Compound & Symmetry & Theory & Result \\
\hline
Cd3IrO6 & Ia-3 & r2SCAN & net magnetic moment 0.0 μB/atom \\
SSb2Te2 & R-3m & vdW-DF3-opt2 & volume 30 Å³/atom \\